amorphous Al2O3 with 7.2 OH/nm², reaction [C6H4N3]* + MoCl5 → Cl* + [C6H4N3]MoCl4 at a full inhibitor layer of benzotriazole (bound by benzotriazole + OH* → C6H4N3* + H2O; 3.6 per nm²), surface cell area 1.11 nm² by rev-vdW-DF2//r2SCAN+rVV10 (remark: not checked against measurements; from a constrained structure, not a true saddle; one patch of a glass that a learned potential made; the slab has a lower form) → apparent activation energy relative to the separated reactants 1.66 eV, activation barrier relative to the adsorbed state 2.19 eV